First-principles data

compound	symmetry	method	result
cubic Ra₂InRuO₆	Fm3̄m	DFT-r2SCAN	m*_DOS (electrons) 2.8 m0; effective density of states in the conduction band at 300 K 1.2e+20 cm⁻³; splitting between the lowest CB and the next like-spin CB 0.08 eV; mh* 3.4 m0; hole density-of-states effective mass 5.0 m0; valence band effective density of states Nv at 300 K 2.8e+20 cm⁻³
cubic Ba₂YbCmO₆	Fm3̄m	DFT-r2SCAN	m*_DOS (electrons) 6.9 m0; effective density of states in the conduction band at 300 K 4.6e+20 cm⁻³; splitting between the lowest CB and the next like-spin CB 0.00 eV; energy of the opposite-spin conduction band minimum above the CBM 2.44 eV; mh* 1.7 m0; hole density-of-states effective mass 3.8 m0
monoclinic CeAg₃Br₇	Cm	r²SCAN+rVV10	m*_DOS (electrons) 36 m0; effective density of states in the conduction band at 300 K 5.4e+21 cm⁻³; energy offset of the second conduction band from the first 0.07 eV; mh* 1.6 m0; hole density-of-states effective mass 3.4 m0; valence band effective density of states Nv at 300 K 1.5e+20 cm⁻³
Lu(BH4)3	Fm-3c	DFT-r2SCAN	m*_DOS (electrons) 3.3 m0; effective density of states in the conduction band at 300 K 1.5e+20 cm⁻³; energy offset of the second conduction band from the first 0.00 eV; mh* 1.3 m0; hole density-of-states effective mass 2.7 m0; valence band effective density of states Nv at 300 K 1.1e+20 cm⁻³
hexagonal Gd(SH)₃	P6₃/m	DFT-r2SCAN	m*_DOS (electrons) 3.6 m0; effective density of states in the conduction band at 300 K 1.7e+20 cm⁻³; splitting between the lowest CB and the next like-spin CB 0.02 eV; energy of the opposite-spin conduction band minimum above the CBM 0.08 eV; mh* 0.77 m0; hole density-of-states effective mass 0.77 m0
rhombohedral Y₉AlSi₃S₂₁	R3	DFT-r2SCAN	m*_DOS (electrons) 1.4 m0; effective density of states in the conduction band at 300 K 4.1e+19 cm⁻³; energy offset of the second conduction band from the first 0.13 eV; mh* 6.3 m0; hole density-of-states effective mass 4.9 m0; valence band effective density of states Nv at 300 K 2.7e+20 cm⁻³
triclinic MnV₄O₁₂	P1	r²SCAN+U	m*_DOS (electrons) 7.0 m0; effective density of states in the conduction band at 300 K 4.7e+20 cm⁻³; splitting between the lowest CB and the next like-spin CB 0.06 eV; mh* 12 m0; hole density-of-states effective mass 13 m0; valence band effective density of states Nv at 300 K 1.2e+21 cm⁻³
monoclinic Tl(NH₃)₂Cl	C2/c	r²SCAN+rVV10	m*_DOS (electrons) 2.2 m0; effective density of states in the conduction band at 300 K 8.4e+19 cm⁻³; energy offset of the second conduction band from the first 0.47 eV; mh* 1.6 m0; hole density-of-states effective mass 2.5 m0; valence band effective density of states Nv at 300 K 9.9e+19 cm⁻³